Computed values

Task: estimate the r2SCAN + Landauer transport result for the Σ3 (44-5)/(-2-27)[1-10] asymmetric tilt grain boundary in bcc Mo (remark: this method missed its lab check; may not be converged).
Answer: AR 0.697 fΩ m², ⟨R⟩ for electrons impinging from the (44-5) grain 45.5 %, ⟨R⟩ for electrons impinging from the (-2-27) grain 46.3 % and ballistic Landauer conductance per unit area 0.6587 ×10¹⁵ S/m²

Task: estimate the B2GP-PLYP-D3(BJ)//ωB97X-D3(BJ) result for the gas-phase dissociative ionization e⁻ + Si(vinyl)F2 → SiF2⁺ + C2H3 + 2 e⁻ (remark: not checked against measurements).
Answer: thermochemical threshold at 0 K 12.78 eV

Task: estimate the r2SCAN+rVV10 result for initially clean InP(110) after adsorption of 8.2 F atoms per nm² (1.47 nm² cell) (remark: a rebuilt layer, which a real surface needn't reach).
Answer: Q_Bader (mean, before modification) of surface P that ends up bonded to 1 added F -0.82 e and final-state mean Bader charge of surface phosphorus bonded to 1 added F 0.78 e

Q: What does ωB97M-V//ωB97X-D3(BJ) give for the gas-phase ion-pair formation e⁻ + CuF(NH2) → Cu(NH2)⁺ + F⁻ + e⁻ (remark: not checked against measurements; the double hybrid and the other functionals disagree)?
A: The thermochemical threshold at 0 K is 8.76 eV.

Task: estimate the scalar-relativistic r2SCAN result for the argon–germanium neutral-atom pair in isolation (lowest electronic state found).
Answer: excitation energy from the lowest to the next electron configuration found at 0.2 Å 0.62 eV, excitation energy from the lowest to the next electron configuration found at 0.3 Å 0.33 eV, excitation energy from the lowest to the next electron configuration found at 0.4 Å 0.28 eV, excitation energy from the lowest to the next electron configuration found at 0.45 Å 0.17 eV, excitation energy from the lowest to the next electron configuration found at 0.5 Å 0.09 eV and excitation energy from the lowest to the next electron configuration found at 2.6 Å 0.93 eV

Task: estimate the scalar-relativistic r2SCAN result for an isolated pair of neutral F and Hf atoms (lowest electronic state found, relative to the separate atoms) (remark: not checked against measurements; lacks spin-orbit coupling, which matters here).
Answer: interatomic potential at 1.4 Å 0.109 eV, interatomic potential at 1.5 Å -3.470 eV and interatomic potential at 1.6 Å -5.496 eV

Task: estimate the r2SCAN+rVV10 result for ZrO2 in the tetragonal P42/nmc structure with Ga replacing 6.25% of the cations, charge-balanced by vacancies on 1.56% of the O sites (clamped to the polar phase's (111) plane at +1% biaxial strain, in its own lowest orientation, one quasi-random Zr30Ga2O63 cell) (remark: not checked against measurements).
Answer: ⟨ε∞⟩ 5.01

Task: estimate the r2SCAN ΔSCF result for an O atom (neighbours Ga at 1.86 Å (which has 4 O), Zn at 1.95 Å (5 O), Ga at 2.03 Å (4 O), Ga at 2.09 Å (5 O); 3.92 Å from the defect) at an O vacancy holding two H (charge 0; as two H on metals; the missing O was bonded to 3 Ga; nearest metals Ga at 1.9 Å, Ga at 2.0 Å, Ga at 2.4 Å, Ga at 3.3 Å and Ga at 3.4 Å) in amorphous Ga-Zn oxide (Ga:Zn = 2:1) (remark: not checked against measurements; a learned potential made the glass).
Answer: O 1s chemical shift in binding energy, referenced to the average of all O sites in the defect-free film 0.13 eV

Task: estimate the LC-ωPBE-D3(BJ)/SMD//B3LYP-D4 result for Zr–O bond cleavage in Zr(OH)2F-OZr(OH)3 (a cluster model of ZrO2) by HF2⁻ in aqueous solution (3 further explicit waters, etchant at 1 mol/L, a path on which the metal first binds the new group) (remark: this method missed its lab check; includes the metal's uptake of water; the metal may hold too few waters; forms with a further bridge, which can be much lower, were left out).
Answer: Gibbs free energy of the reactant complex relative to the separated reactants at 25 °C -59.8 kJ mol⁻¹, G(TS1) − G(separated reactants) for Zr–F formation at 25 °C -44.9 kJ mol⁻¹, G(first intermediate) − G(separated reactants) at 25 °C (intermediate with the bond intact and a new non-water group on the metal) -119.2 kJ mol⁻¹, Gibbs free energy of TS2 (Zr–F bond formation) relative to the separated reactants at 25 °C -80.5 kJ mol⁻¹, Gibbs free energy of the second intermediate (bond intact, new non-water ligand on the metal) relative to the separated reactants at 25 °C -156.1 kJ mol⁻¹ and free energy of the third transition state (Zr-O bond breaking) with respect to the isolated reactants at 25 °C -96.4 kJ mol⁻¹

Q: What does RPBE//r2SCAN+rVV10 give for the reaction O-H* + O-Ta(NMe2)4* → (O)2Ta(NMe2)3* + HNMe2 (later ligand exchange; following O-H* + Ta(NMe2)5 → O-Ta(NMe2)4* + HNMe2; the grafted Ta is bonded to two O of the surface) on amorphous InGaZnO4 with 6.9 OH per nm² (1.16 nm² cell) (remark: r2SCAN+rVV10 missed its lab check on barriers; a higher saddle may lie on the way; one patch of a glass that a learned potential made)?
A: The activation energy Ea is 1.19 eV, the activation energy of the reverse reaction starting from the adsorbed products is 0.42 eV and the overall barrier height, largest energy difference between any state and a later, higher one, counting desorption is 1.19 eV.

Task: estimate the rev-vdW-DF2//r2SCAN+rVV10 result for the reaction HfCl4 → HfCl3* + Cl* at a full inhibitor layer of trichloro(propyl)silane (bound by Si(nPr)Cl3 → SiC3H7Cl* + 2 Cl*; 1.3 per nm²) on clean Ru(0001) surface (1.57 nm² cell) (remark: not checked against measurements; the inhibitors move aside, over an unknown barrier).
Answer: reaction energy before product desorption, relative to the separated reactants -2.41 eV

Q: What does transition-state theory on optB88-vdW//r2SCAN+rVV10 give for Si2H6 adsorbed on 2×1-reconstructed Si(100) with both atoms of each dimer terminated by one H apiece (1.18 nm² cell) (remark: not checked against measurements)?
A: The base-10 logarithm of the rate constant for desorption of the intact molecule in s⁻¹ at 150 °C is 11.4, the base-10 logarithm of the rate constant for desorption of the intact molecule in s⁻¹ at 250 °C is 12.2, the base-10 logarithm of the rate constant for desorption of the intact molecule in s⁻¹ at 350 °C is 12.7 and the base-10 logarithm of the rate constant for desorption of the intact molecule in s⁻¹ at 450 °C is 13.1.

Task: estimate the scalar-relativistic r2SCAN result for an isolated pair of neutral Be and Sc atoms (lowest electronic state found, spin-unrestricted).
Answer: excess of α over β electrons at an interatomic distance of 0.7 Å 1, excess of α over β electrons at an interatomic distance of 0.8 Å 1, excess of α over β electrons at an interatomic distance of 0.9 Å 1, excess of α over β electrons at an interatomic distance of 1 Å 1, excess of α over β electrons at an interatomic distance of 1.1 Å 1 and excess of α over β electrons at an interatomic distance of 1.2 Å 1

Q: What does r2SCAN give for a Zn atom (bonded to 4 O; to 5 O without the defect; 2.40 Å from the defect) at interstitial H (charge +1; as a hydroxyl; nearest metals Zn at 2.4 Å, Zn at 2.4 Å, Zn at 2.5 Å, Zn at 2.7 Å and Zn at 2.8 Å) in amorphous multicomponent oxide with In, Ga and Zn cations in a mole ratio of 1:1:4 (remark: not checked against measurements; a learned potential made the glass; without the cell's charged background, about 0.2 eV higher per unit of positive charge; with the core hole its sign may differ)?
A: The initial-state zinc 1s core-electron binding energy minus its mean value in the film without defects is 0.35 eV and the ΔEB(Zn 1s, initial state) with respect to the same site in the defect-free cell is 0.09 eV.

Q: What does ωB97M-V//r2SCAN+rVV10 give for iPrCpH adsorbed on hydroxylated α-Al2O3(0001), with 15.3 bridging OH per nm² (coverage 0.73 per nm², intact) (remark: not checked against measurements)?
A: The Ead (negative values indicate attraction to the surface) is -0.83 eV.

Q: What does harmonic transition-state theory on optB88-vdW//rev-vdW-DF2 give for decomposition of adsorbed CF3C(O)2CHC(CF3)O to adsorbed CHC(CF3)O and adsorbed CF3C(O)O on the Rh(211) surface (remark: the same calculation in rev-vdW-DF2 missed its lab check on barriers)?
A: The base-10 logarithm of the forward reaction rate constant in s⁻¹ at 200 °C is 9.3, the base-10 logarithm of the forward reaction rate constant in s⁻¹ at 300 °C is 10.0, the base-10 logarithm of the forward reaction rate constant in s⁻¹ at 400 °C is 10.6 and the log10 of the reverse rate constant in s⁻¹ at 300 °C, per site at unit coverages is -1.2.

Task: estimate the TASK result for near-interfacial V_O in an amorphous Al2O3/InGa3Zn2O8 bilayer, both layers amorphous (2.4 Å into the amorphous InGa3Zn2O8 from interface 1, at a site bonded to 2 Ga + 2 Zn) (remark: one site in one model; includes a wider rearrangement of the stack; not converged with the cell's size; a lower structure may be missing; the same calculation in HSE06 missed its lab check).
Answer: ε(+2/0) − E_VBM, a-InGa3Zn2O8 1.69 eV

Q: What does r2SCAN+rVV10//rev-vdW-DF2 give for the dissociation of Al(acac)I2* into AlI2* and acac* on Al/Ir-terminated IrAl(110) (acac: acetylacetonate) (remark: this method puts whole depositions too far uphill)?
A: The ΔrE for separately adsorbed species is 0.85 eV.

Q: What does r2SCAN+rVV10 give for the reaction H2O(g) → O(surface) + H2(g) on Si0.5Ge0.5(100)-(2×1):Cl surface (one Cl on each dimer atom) with 3.3 O per nm² then adsorbed (1.23 nm² cell) (remark: this method missed its lab check on metals; a rebuilt layer, which a real surface needn't reach; one random arrangement of the alloy)?
A: The mean reaction energy between zero coverage and this coverage is -1.37 eV.

Task: estimate the ωB97X-D3(BJ) result for gaseous As(SH)3⁻ (doublet, anion of: tris(sulfanyl)arsine).
Answer: Hirshfeld atomic charge of As 0.01 e, least positive Hirshfeld charge on one sulfanyl ligand -0.46 e, most positive Hirshfeld charge on one sulfanyl ligand -0.16 e, Hirshfeld spin population on the As atom 0.73, lowest Hirshfeld spin population on one sulfanyl ligand 0.07 and highest Hirshfeld spin population on one sulfanyl ligand 0.11

Task: estimate the r2SCAN ΔSCF on r2SCAN+rVV10 geometries result for an O atom (in CH3O3S; bonded to S, and to Si of the surface) of reacted MeSO3H (split into CH3O3S (on Si) and H (on O)) on dried amorphous SiO2 substrate with exposed, strained silicon sites and 1.4 × 10¹⁴ free OH groups per cm² (coverage 0.69 per nm²) (remark: its lab check passed, but had no case like this; one small patch, and a learned potential made the glass; the surface is metastable, as it has a lower form; other products may be lower).
Answer: O 1s binding energy (referenced to the vacuum level of the adsorbate-free surface, calibrated to one measured line) 539.38 eV, ΔBE(O 1s) vs. the substrate peak 1.22 eV, initial-state O 1s chemical shift referenced to the substrate signal 1.36 eV and core-hole screening contribution to the O 1s BE shift relative to the substrate signal -0.14 eV

Q: What does DLPNO-CCSD(T)/CBS//B3LYP-D4 plus ωB97M-V/SMD solvation give for aqueous Ge-H bond hydrolysis in GeH(GeH3)2-H (a Ge model cluster) (no further explicit waters, etchant at 1 mol/L, direct path with no adduct) (remark: this method missed its lab check; the change with temperature is unreliable; ωB97M-V's barriers for Ge and SiGe are far above those from measured etch rates)?
A: The log10 of the Eyring rate constant per bond (s⁻¹) in pure water at 80 °C is -21.9 and the log10 of the Eyring rate constant per bond (s⁻¹) in pure water at 160 °C is -16.2.

Q: What does r2SCAN give for interstitial H next to interstitial H in wurtzite AlN in P63mc (in its lowest form at each charge) (remark: the pair may not be bound; not checked against measurements)?
A: The lowest of the three principal elastic dipole components, charge -2, Fermi level pinned to the VBM (positive = lattice dilation) is 3.5 eV, the second-largest principal value of the elastic dipole tensor Pij at q = -2 with the Fermi level at the valence band edge (positive sign for expansion) is 14.9 eV and the maximum principal elastic dipole, charge -2, EF − E_VBM = 0 (positive for expansion) is 14.9 eV.

Q: What does HSE06 on r2SCAN geometries give for the intrinsic stacking fault (ISF) on (111) in CdS in F-43m, no. 216?
A: The planar fault energy is -11.3 mJ/m².